| compound | space group | case | method | remark | result |
|---|---|---|---|---|---|
| MoFePtNi | - | (100) film, about 7 Å thick | optPBE-vdW | - | magnetization M 0.45 Bohr magnetons per atom |
| tetragonal V2Pt9Zn | P4/mmm, no. 123 | Va_Pt^0 (site 3 of 4), 48-atom host supercell | r2SCAN | - | mean outward displacement of first-shell atoms from the defect site -0.068 Å; maximum change in position of a host atom 0.094 Å |
| (110)-oriented tetragonal FeRhPd surface | P4/nmm, no. 129 | 5.7 Å slab | HSE06 | - | magnetization M 1.61 Bohr magnetons per atom |
| monoclinic BaRuO4F | C2/m, no. 12 | - | HISS | doubtful: the cells may be in different spin or electronic states, so their differences needn't come from the stated change | calculated widest band gap in the vicinity of the Fermi level 2.540 eV; calculated HOMO-LUMO gap 0.061 eV; highest spin magnetic moment among all atomic sites 0.545 μ_B |